DFT results

## Sr12O26 (space group P-1)
r2SCAN results
calculated minimum direct band gap: 0.73 eV

## V2Na5F9 (space group Cm)
r²SCAN+U results
calculated minimum direct band gap: 2.22 eV

## CdC2O4 (cadmium oxalate) (space group P21/c)
HSE06 results
calculated minimum direct band gap: 5.21 eV

## NaKCsAs (space group F-43m)
r2SCAN results
calculated minimum direct band gap: 1.29 eV

## ordered Se3Br1.5Cl0.5 (space group P1)
HSE06 results
calculated minimum direct band gap: 1.68 eV

## YAuO2 (space group P63/mmc)
HSE06 results
calculated minimum direct band gap: 3.64 eV
ρ_calc: 8.02 g/cm^3
formation energy with respect to competing phases: 30 meV/atom

## SbSeBr (antimony selenobromide) (space group Pnma)
HSE06 results
calculated minimum direct band gap: 2.11 eV

## BiAgK2 (space group Cmcm)
HSE06 results
calculated minimum direct band gap: 1.65 eV

## NaMn2AsTe (space group P2/m)
r²SCAN+rVV10 results
calculated minimum direct band gap: 1.27 eV

## BaP2O6 (space group C2)
HSE06 results
calculated minimum direct band gap: 7.22 eV

## GeSi2O6 (space group Fdd2)
HSE06 results
calculated minimum direct band gap: 6.94 eV

## TlVCl3 (space group P63/mmc)
HSE06 results
calculated minimum direct band gap: 3.41 eV
ρ_calc: 4.56 g/cm^3

## BaSi2O4S (space group F-43m)
HSE06 results
calculated minimum direct band gap: 4.11 eV
ρ_calc: 4.50 g/cm^3
formation energy with respect to competing phases: 408 meV/atom

## Be2KH5 (space group P6mm)
HSE06 results
calculated minimum direct band gap: 4.71 eV

## Ba3Ge2O4Te3 (space group R3m)
HSEsol results
calculated minimum direct band gap: 2.38 eV
ρ_calc: 5.45 g/cm^3
formation energy with respect to competing phases: -14 meV/atom
measured: band gap = 2.08 eV (trigonal), density = 5.366 g/cm³ (trigonal, X-ray density)

## Mg5SrN4 (space group P-3m1)
HSE06 results
calculated minimum direct band gap: 2.73 eV

## Cu(OH)F (space group P21/c)
HSE06 results
calculated minimum direct band gap: 3.91 eV

## CsCrWCl6 (space group Cm)
HSE06 results
calculated minimum direct band gap: 2.74 eV
ρ_calc: 3.21 g/cm^3

## Cs2TlScF6 (space group Fm-3m)
HSE06 results
calculated minimum direct band gap: 6.53 eV

## Li4GeSe4 (space group I-42m)
HSEsol results
calculated minimum direct band gap: 3.28 eV
ρ_calc: 3.35 g/cm^3

## TlCuC2N2 (space group P21/c)
HSE06 results
calculated minimum direct band gap: 3.33 eV
ρ_calc: 4.00 g/cm^3

## HfSrS4 (space group P42/mmc)
HSE06 results
calculated minimum direct band gap: 1.07 eV

## AuLiSe (space group Fddd)
HSE06 results
calculated minimum direct band gap: 2.47 eV

## UMgRa2O6 (space group R-3m)
HSE06 results
calculated minimum direct band gap: 3.76 eV

## ordered Na0.5Li0.5N3 (space group C2/m)
HSE06 results
calculated minimum direct band gap: 5.47 eV

## Ru3Cr3La4O18 (space group P-3)
r2SCAN results
calculated minimum direct band gap: 0.53 eV

## ScKO2 (space group Fd-3m)
HSE06 results
calculated minimum direct band gap: 4.48 eV

## K2TeO3 (space group P-3)
HSE06 results
calculated minimum direct band gap: 4.98 eV

## CoK3O3I (space group P63/m)
r²SCAN+U+rVV10 results
calculated minimum direct band gap: 1.69 eV

## RbTaS3 (space group P63mc)
HSEsol results
calculated minimum direct band gap: 0.82 eV
ρ_calc: 4.65 g/cm^3

## IrRuAs3S (space group P-1)
HSE06 results
calculated minimum direct band gap: 0.99 eV

## ordered Zr0.5Ti0.5NCl (space group P21/m)
HSE06 results
calculated minimum direct band gap: 2.24 eV